DFT results

PBEsol gives HfO₄Sn (space group I4₁/a) (on the lattice of SnGeO4) an avg. NN distance rNN of 1.966 angstrom and an average Hf-site bond length (4 nearest neighbors) of 2.047 angstrom. PBEsol predicts that ScCo6InN2 (space group P4/mmm) (-3% biaxial strain in the (001) plane, other dimensions held) has an avg. NN distance rNN of 2.000 angstrom, a d_min(Co–first shell) of 1.835 angstrom and a maximum first-shell bond length around cobalt of 1.910 angstrom. PBEsol gives Cu₂PtRh (space group R3m) (on the lattice of PtNiCu2) an avg. NN distance rNN of 2.483 angstrom and an average Rh-site bond length (12 nearest neighbors) of 2.620 angstrom. PBEsol gives InGaScAlO6 (space group Cm) (+2.4% biaxial strain in the (001) plane, other dimensions held) an avg. NN distance rNN of 1.885 angstrom, a d_min(O–first shell) of 1.793 angstrom and a maximum first-shell bond length around oxygen of 2.105 angstrom. PBE predicts that Co₃LiNa₂O₆ (space group C2/m) (+3% biaxial strain in the (001) plane, other dimensions held) has an avg. NN distance rNN of 2.046 angstrom, a d_min(O–first shell) of 1.953 angstrom and a maximum first-shell bond length around oxygen of 2.003 angstrom. r²SCAN gives Ga₂LiSc₂ (space group P4/mbm) (+2.4% biaxial strain in the (100) plane, other dimensions held) an avg. NN distance rNN of 2.747 angstrom, a d_min(Sc–first shell) of 2.870 angstrom and a maximum first-shell bond length around scandium of 3.681 angstrom. PBEsol predicts that GaMo₄S₄Se₄ (space group Cm) (-2.25% uniaxial strain along [001], other dimensions held) has an avg. NN distance rNN of 2.356 angstrom, a d_min(Mo–first shell) of 2.317 angstrom and a maximum first-shell bond length around molybdenum of 2.903 angstrom. r²SCAN gives an isolated sheet of In₂PbTe₄ (on the lattice of PbBi2Te4) an avg. NN distance rNN of 3.056 angstrom, a geometric thickness (center to center of the outermost atoms) of 10.59 angstrom and an average In-site bond length (6 nearest neighbors) of 3.076 angstrom. PBEsol predicts that C₅HfTa₃W (space group Imm2) (on the lattice of Ta3WVC5) has an avg. NN distance rNN of 2.172 angstrom and an average Hf-site bond length (6 nearest neighbors) of 2.209 angstrom. PBEsol predicts that BaCa₂Sn₂Sr (space group Pmn2₁) (+1.8% shear strain between [001] and [100]) has an avg. NN distance rNN of 3.286 angstrom, a d_min(Sn–first shell) of 3.172 angstrom and a maximum first-shell bond length around tin of 3.800 angstrom. r²SCAN predicts that AlNbO₆Sr₂ (space group P4/mmm) (on the lattice of Sr2ScNbO6) has an avg. NN distance rNN of 2.149 angstrom and an average Al-site bond length (6 nearest neighbors) of 2.041 angstrom. PBE gives HfN₆Ta₃Zr₂ (space group Pmm2) (+1% biaxial strain in the (010) plane, other dimensions held) an avg. NN distance rNN of 2.237 angstrom, a d_min(Ta–first shell) of 2.201 angstrom and a maximum first-shell bond length around tantalum of 2.320 angstrom. PBEsol predicts that CdMg₂O₄Zn (space group Pm) (+1.6% biaxial strain in the (001) plane, other dimensions held) has an avg. NN distance rNN of 2.012 angstrom, a d_min(Zn–first shell) of 1.976 angstrom and a maximum first-shell bond length around zinc of 2.032 angstrom. r²SCAN predicts that C₅HfTa₂V₂ (space group Immm) (+1.6% biaxial strain in the (010) plane, other dimensions held) has an avg. NN distance rNN of 2.172 angstrom, a d_min(Ta–first shell) of 2.189 angstrom and a maximum first-shell bond length around tantalum of 2.312 angstrom. PBE gives In4Al2P5As (space group Pm) (on the lattice of In4Ga2P5As) an avg. NN distance rNN of 2.479 angstrom and an average Al-site bond length (4 nearest neighbors) of 2.427 angstrom. PBEsol predicts that AlGa₃N₄ (space group Amm2) (+2% uniaxial strain along [010], other dimensions held) has an avg. NN distance rNN of 1.932 angstrom, a d_min(Al–first shell) of 1.913 angstrom and a maximum first-shell bond length around aluminum of 1.917 angstrom. PBE gives Cu2SnS3 (space group Cc) (-3% biaxial strain in the (001) plane, other dimensions held) an avg. NN distance rNN of 2.289 angstrom, a d_min(Sn–first shell) of 2.403 angstrom and a maximum first-shell bond length around tin of 2.515 angstrom. rev-vdW-DF2 gives C₂SiTi (space group Pmm2) (on the lattice of PbSiC2) an avg. NN distance rNN of 1.819 angstrom and an average Ti-site bond length (4 nearest neighbors) of 2.408 angstrom. PBE gives spinel In₂O₄Zn (+2.4% uniaxial strain along [001], other dimensions held) an avg. NN distance rNN of 2.119 angstrom, a d_min(Zn–first shell) of 2.080 angstrom and a maximum first-shell bond length around zinc of 2.080 angstrom. PBE gives Ge₃Sn (space group P3m1) (+4.5% shear strain between [1-100] and [0001]) an avg. NN distance rNN of 2.546 angstrom, a d_min(Sn–first shell) of 2.620 angstrom and a maximum first-shell bond length around tin of 2.695 angstrom. PBEsol gives Co₅IrTa₂ (space group Amm2) (-3.6% biaxial strain in the (010) plane, other dimensions held) an avg. NN distance rNN of 2.432 angstrom, a d_min(Ta–first shell) of 2.439 angstrom and a maximum first-shell bond length around tantalum of 2.610 angstrom. r²SCAN predicts that Al₂CoO₄ (space group Fd3̄m) (on the lattice of CoNi2O4) has an avg. NN distance rNN of 1.931 angstrom and an average Al-site bond length (6 nearest neighbors) of 1.925 angstrom. LDA predicts that ScY (space group P6̄m2) (on the lattice of DyY) has an avg. NN distance rNN of 3.406 angstrom and an average Sc-site bond length (12 nearest neighbors) of 3.442 angstrom. PBEsol gives Fe₆GaSn (space group P4/mmm) (+0.75% shear strain between [100] and [001]) an avg. NN distance rNN of 2.542 angstrom, a d_min(Sn–first shell) of 2.617 angstrom and a maximum first-shell bond length around tin of 2.659 angstrom.